{"compound": "AlGa3N2P2", "space_group": "No. 156", "system": "substitutional oxygen impurity at the nitrogen site (O_N) (next to 3 Al and 1 Ga), 1 in 8", "method": "PBE+D3(BJ)", "computed gap between the highest occupied and lowest unoccupied levels [eV]": 0.000}
{"compound": "PdTe2", "space_group": "Pa-3", "system": "(001) surface, 13.1 Å film", "method": "GGA-PBEsol", "surface energy per unit area [J/m²]": 0.39}
{"compound": "Al2GaInO6", "space_group": "No. 146", "system": "substitutional cadmium impurity at the aluminum site (Cd_Al) (site 1 of 2), 1 in 8", "method": "PBE+D3", "total spin moment per cell [μB]": 1, "largest atomic spin magnetic moment [μB]": 0.133}
{"compound": "VTaC2", "space_group": "R-3m", "system": "Mo substituting for V, 25% Mo", "method": "GGA-PBE", "electronic DOS in a window of about ±0.4 eV centered on the Fermi energy [states/eV per atom]": 0.426}
{"compound": "AsIn", "space_group": "No. 205", "system": "(001) slab, 7.4 Å film", "method": "PET-OMat-S+D3(BJ) (machine-learned potential)", "remark": "doubtful: the cells may differ in a second way, such as a distortion that only some of them made, so their differences needn't come from the stated change", "surface energy per unit area [J/m²]": 0.49, "measured": "AsIn (F-43m): surface energy 0.43 J/m² (single crystal, (110) face, indentation)"}
{"compound": "Li6SSb2Se5", "space_group": "No. 1", "method": "GGA-PBE", "m_h* (harmonic average over directions) [m_e]": 1.123, "ΔH_mix relative to Li3SbS3 (R-3) and Li3SbSe3 (R-3) [meV/atom]": 2.032}
{"compound": "Cd2SeTe", "space_group": "No. 156", "method": "LAK", "remark": "doubtful: it includes the strain energy of another functional's geometry", "formation energy [eV per atom]": -0.69}
{"compound": "CdHgS2", "space_group": "No. 160", "system": "(11-20) slab, 4.1 Å film", "method": "HSE06@PBE", "VBM depth below vacuum [eV]": 6.32}
{"compound": "AgCl6InRb2 double perovskite", "method": "GGA-PBE", "remark": "doubtful", "orientationally averaged electronic relative permittivity ε_r,∞": 3.556, "long-wavelength index of refraction (isotropic average)": 1.886}
{"compound": "Ag3InO2", "space_group": "No. 166", "system": "substitutional nickel impurity at the indium site (Ni_In), 1 in 4", "method": "HSE03", "total spin moment per cell [μB]": 1.003, "largest atomic spin magnetic moment [μB]": 1.032}
{"compound": "Hg3Li", "space_group": "No. 194", "system": "substitutional nickel impurity at the lithium site (Ni_Li), 1 in 6", "method": "DFT-LDA", "lattice parameter a [Å]": 6.135, "c lattice constant [Å]": 4.652, "⟨d⟩ from the doped site to its 12 NNs [Å]": 2.962, "change in average atomic volume [%]": -1.888}
{"compound": "HfNiGeSi", "space_group": "Pmn21", "system": "(100) surface, 5.8 Å film", "method": "GGA-PBEsol", "electronic DOS in a window of about ±0.2 eV centered on the Fermi energy [states/eV per atom]": 0.593}
{"compound": "MoNb2W2", "space_group": "No. 8", "system": "substitutional zirconium impurity at the niobium site (Zr_Nb) (8-fold site), 16.7% Zr", "method": "vdW-DF-C09", "electronic DOS in a window of about ±0.4 eV centered on the Fermi energy [states/eV per atom]": 0.655}
{"compound": "AgIO3", "space_group": "No. 173", "method": "GGA-PBE", "theoretical density [g/cm³]": 5.222, "mean NN distance [Å]": 1.970, "lattice parameter a [Å]": 6.008, "c lattice constant [Å]": 5.754, "average distance from Ag to its 6 nearest neighbors [Å]": 2.511, "measured": "AgIO3 (orthorhombic, Pca21): density 5.89 g/cm³"}
{"compound": "Al3As2In3P4", "space_group": "No. 8", "method": "GGA-PBE", "formation energy [eV per atom]": -0.41}
{"compound": "AlO3Y", "space_group": "No. 167", "system": "(11-20) slab, 5.3 Å film", "method": "GGA-PBE", "VBM depth below vacuum [eV]": 6.23}